{"compound": "HfMgZn6", "space_group": "P4/mmm", "method": "r²SCAN", "volume [Å³ per atom]": 15.9}
{"compound": "Ga3MoZn3", "space_group": "R-3m", "method": "r²SCAN+SOC", "density of states within about 0.2 eV of the Fermi level [states/eV per atom]": 0.397}
{"compound": "GeMn2", "space_group": "P6_3/mmc", "system": "[0001], [11-20] shear strain component = +3%", "method": "HISS", "calculated band gap [eV]": 0.00}
{"compound": "Sc3InY2N6", "space_group": "P3m1", "method": "PET-OMAD-S (machine-learned potential)", "bulk modulus [GPa]": 183}
{"compound": "Ca2Mg2Au4AlGa", "space_group": "C222", "system": "-4.5% biaxial strain in the (010) plane", "method": "r²SCAN", "volume [Å³ per atom]": 20.2}
{"compound": "Pb3STe2", "space_group": "P-3m1", "method": "LC-ωPBE", "calculated smallest direct gap [eV]": 4.257}
{"compound": "Ba2LaO6Sb", "space_group": "C2/m", "method": "r²SCAN+D3(BJ)-ATM", "mean electron mass [electron masses]": 0.62}
{"compound": "Se8Si2TaY", "space_group": "I-4m2", "method": "r²SCAN", "density [g/cm³]": 5.261, "mean distance to the nearest neighbour [Å]": 2.360, "lattice constant a [Å]": 8.788, "lattice constant c [Å]": 7.830, "mean distance from the Se site to its first shell of neighbours [Å]": 2.270}
{"compound": "Al3AsCd3Sb2Se3", "space_group": "Cm", "method": "r²SCAN", "mean distance from As to its 4 nearest neighbours [Å]": 2.514, "mean distance from Sb to its 4 nearest neighbours [Å]": 2.687}
{"compound": "SbScY", "space_group": "P4/nmm", "method": "r²SCAN", "energy of formation [eV per atom]": -1.03}
{"compound": "GeO4Sr2", "space_group": "I4/mmm", "system": "biaxially strained by +1% in the (001) plane", "method": "PBEsol", "calculated smallest direct gap [eV]": 3.179}
{"compound": "ordered ZrSi0.75Ge1.25", "space_group": "Cm", "method": "HISS+SOC", "calculated band gap [eV]": 0.00}
{"compound": "NbSe4Zr", "space_group": "I-4m2", "system": "-1.5% strain along the [001] axis, no transverse cell relaxation", "method": "HSE06", "calculated band gap [eV]": 0.00}
{"compound": "IrNbPtRh", "space_group": "Pmmm", "method": "HSE03", "density of states within about 0.2 eV of the Fermi level [states/eV per atom]": 0.525, "mean Fermi velocity [10⁵ m/s]": 4.585}
{"compound": "Al5Rh4Ru", "space_group": "P4/mmm", "system": "with the lattice vectors of RuCo4Al5", "method": "optB88-vdW", "density of states within about 0.2 eV of the Fermi level [states/eV per atom]": 0.202}
{"compound": "Li4Sb2Sr", "space_group": "R-3m", "method": "r²SCAN", "calculated band gap [eV]": 1.05}
{"compound": "ordered Ga0.2Al0.8N", "space_group": "Imm2", "system": "+1% strain along the [100] axis, no transverse cell relaxation", "method": "SCAN", "calculated band gap [eV]": 3.78}
{"compound": "BaLaO5Ti2", "space_group": "P4/mmm", "method": "MACE-MPA-0 (machine-learned potential)", "volume [Å³ per atom]": 13.8}
{"compound": "BrF2Ge2I", "space_group": "Cc", "method": "DD-RSH-CAM", "calculated band gap [eV]": 4.02}
{"compound": "SnIn2S2Te2", "space_group": "R3m", "method": "HSE06", "remark": "doubtful: it includes the strain energy of another functional's geometry", "energy of formation [eV per atom]": -0.36}
{"compound": "Ba4PBiO", "space_group": "I4mm", "system": "+0.75% shear strain between [100] and [001]", "method": "PBEsol", "energy relative to the unstrained cell [meV/atom]": 0.088, "shear stress [GPa]": 0.111}
{"compound": "AsBr6K2Tl", "space_group": "R3", "method": "LDA", "volume [Å³ per atom]": 33.1}
{"compound": "P2Sb2TaTi3", "space_group": "P3m1", "method": "PET-OMat-S (machine-learned potential)", "lowest optical phonon at the zone centre (negative if imaginary) [cm⁻¹]": 86.47}
{"compound": "LaIr2B2N", "space_group": "I4/mmm", "system": "+0.8% uniaxial strain along [001]", "method": "PBEsol", "lowest optical phonon at the zone centre (negative if imaginary) [cm⁻¹]": 104.8}
{"compound": "Hf5TiS6", "space_group": "P-62m", "method": "LDA", "volume [Å³ per atom]": 16.0}
{"compound": "Pt3S2", "space_group": "R32", "method": "MACE-MPA-0 (machine-learned potential)", "elastic constant C11 [GPa]": 157.8, "elastic constant C12 [GPa]": 131.8, "elastic constant C13 [GPa]": 86.06, "elastic constant C33 [GPa]": 194.0, "elastic constant C44 [GPa]": -26.92}
{"compound": "NiPd5", "space_group": "P4/mmm", "method": "r²SCAN", "remark": "without LO-TO splitting", "top optical phonon [cm⁻¹]": 237}
{"compound": "N2SiZn", "space_group": "R3m", "system": "pressure: 2.5 GPa", "method": "PBEsol", "calculated band gap [eV]": 0.79}
{"compound": "Hf2In3Mg6Zr", "space_group": "C2/m", "system": "pressure: 4 GPa", "method": "PBEsol", "density of states within about 0.4 eV of the Fermi level [states/eV per atom]": 0.430}
{"compound": "GaRhS", "space_group": "Pmn2_1", "system": "-1% uniaxial deformation along [010]", "method": "AM05", "volume [Å³ per atom]": 15.8}
{"compound": "HNa2SbSr", "space_group": "P4/mmm", "method": "LDA", "energy of formation [eV per atom]": -0.71}
{"compound": "In3GaNSb3", "space_group": "Pm", "method": "optB88-vdW", "remark": "doubtful: it includes the strain energy of another functional's geometry", "energy of formation [eV per atom]": 0.12}